First-principles data

Q: What does LDA give for hexagonal Hf6SeS5 (P-62m) (remark: doubtful: it includes the strain energy of another functional's geometry)?
A: The energy of formation is -1.60 eV/atom.

Task: estimate the r2SCAN result for Al3Ga2Sb2As3 (Cm) (-0.5% biaxial strain in the (001) plane).
Answer: volume 25.0 Å³/atom

Task: estimate the HSE06 result for trigonal RbNaZnF6 (P312) (same cell size and shape as RbNaHgF6) (remark: doubtful: a missing or small moment may come from starting with too little spin, or none).
Answer: calculated band gap 0.00 eV

Task: estimate the HSE06 result for hexagonal Nb3AsP2 (P-6m2).
Answer: lowest optical phonon at the zone centre (negative if imaginary) 159.3 cm⁻¹